Task: estimate the r²SCAN+rVV10 result for MgHg2CdSe4 (space group No. 121) (at 300 K).
Answer: median mean free path of heat-carrying phonons 5.3 nm, median speed of heat-carrying phonons 1.4 km/s and median relaxation time of heat-carrying phonons 3.5 ps

Q: What does r²SCAN+rVV10 and r²SCAN give for Cu4HfTe4 (space group I-42m) (remark: signs depend on the cell's orientation)?
A: The piezoelectric constant d14 is 0.2 pC/N and the piezoelectric constant d36 is -0.8 pC/N.

Task: estimate the HSE06+SOC result for valence-band holes in Ge2TeSe (space group No. 26).
Answer: Seebeck coefficient at 300 K and a carrier concentration of 1e+18 cm⁻³ 457 μV K⁻¹, Seebeck coefficient at 300 K and a carrier concentration of 1e+19 cm⁻³ 273 μV K⁻¹, Seebeck coefficient at 300 K and a carrier concentration of 1e+20 cm⁻³ 133 μV K⁻¹ and Seebeck coefficient at 300 K and a carrier concentration of 1e+21 cm⁻³ 41 μV K⁻¹

Task: estimate the r²SCAN+SOC result for electrons in AgGaGeSe4 (space group I-4).
Answer: maximum power factor divided by relaxation time at 300 K with a Seebeck coefficient magnitude of at least 100 μV/K 1.7 ×10¹⁰ W/(m K² s) and maximum power factor divided by relaxation time at 600 K with a Seebeck coefficient magnitude of at least 100 μV/K 18 ×10¹⁰ W/(m K² s)

Task: estimate the DFT-r2SCAN result for ilmenite-type calcium tin oxide (at 600 K).
Answer: wavenumber below which modes carry 50% of the heat in a polycrystal with 100 nm grains 87 cm-1 and wavenumber below which modes carry 90% of the heat in a polycrystal with 100 nm grains 232 cm-1

Q: What does DFT-r2SCAN give for TiV5C3 (space group No. 12)?
A: The computed electronic band gap is 0.00 eV.

Q: What does DFT-r2SCAN give for Tm(SeO3)Cl (space group Pnma)?
A: The RMS atomic displacement (Tm, a axis, 298 K) is 0.097 Å, the Tm rms displacement from equilibrium along b, ⟨u_b²⟩^(1/2), at 298 K is 0.076 Å, the r.m.s. amplitude of thermal vibration of Tm along the c-axis at T = 298 K is 0.079 Å, the RMS atomic displacement (Se, a axis, 298 K) is 0.092 Å, the Se rms displacement from equilibrium along b, ⟨u_b²⟩^(1/2), at 298 K is 0.094 Å and the r.m.s. amplitude of thermal vibration of Se along the c-axis at T = 298 K is 0.095 Å.

Task: estimate the DFT-r2SCAN result for Sr2InTaO6 (space group P21/c).
Answer: average on-site force constant of Sr 107 N/m, average on-site force constant of In 285 N/m, average on-site force constant of Ta 498 N/m and average on-site force constant of O 187 N/m

Q: What does r²SCAN+rVV10 give for Ba3PtSe2 (space group No. 71) (at 600 K)?
A: The lattice contribution to the thermal conductivity is 1.7 W/mK, the isotopically pure lattice thermal conductivity is 1.7 W/mK, the lattice thermal conductivity at a crystallite size of 100 nm is 1.4 W/mK, the lattice thermal diffusivity is 1.5 mm²/s, the heat capacity at constant volume (Cv) is 1.19 MJ/(m³ K) and the anharmonic phonon linewidth as a percentage of phonon frequency (weighted by heat capacity) is 3.4.

Q: What does HSE06+SOC give for free carriers (electrons) in Hf3Pt4Bi2Sb2 (space group No. 121)?
A: The maximum PF/τ at 300 K is 4.6 ×10¹⁰ W/(m K² s), the maximum PF/τ at 600 K is 16 ×10¹⁰ W/(m K² s) and the maximum PF/τ at 900 K is 30 ×10¹⁰ W/(m K² s).

Q: What does HSE06+SOC give for free carriers (electrons) in ReGaSi (space group No. 129)?
A: The Seebeck coefficient at 300 K and a carrier concentration of 1e+18 cm⁻³ is -534 μV K⁻¹, the Seebeck coefficient at 300 K and a carrier concentration of 1e+19 cm⁻³ is -338 μV K⁻¹, the Seebeck coefficient at 300 K and a carrier concentration of 1e+20 cm⁻³ is -158 μV K⁻¹ and the Seebeck coefficient at 300 K and a carrier concentration of 1e+21 cm⁻³ is -53 μV K⁻¹.

Task: estimate the r²SCAN+SOC result for Zr2Pt2AlSb (space group I-42d) (remark: The undoped crystal's own electrons and holes change the coefficient by 10 μV/K or more up to 10¹⁸ per cm³ at 900 K, and the second set's often at heavier doping and lower temperature too. Those values hang on the gap, and on giving electrons and holes the same relaxation time. HSE06 gives these bands a gap of 1.33 eV).
Answer: Seebeck coefficient Sa of the undoped material at 600 K -219 μV K⁻¹, Seebeck coefficient Sa of the undoped material at 900 K -258 μV K⁻¹, intrinsic c-axis thermopower at 600 K -448 μV K⁻¹ and intrinsic c-axis thermopower at 900 K -360 μV K⁻¹